Q: What does DFT (r2SCAN) give for Br<sub>6</sub>Cs<sub>2</sub>HgTc (Fm-3m, No. 225)?
A: The V/N is 37.4 A^3/atom.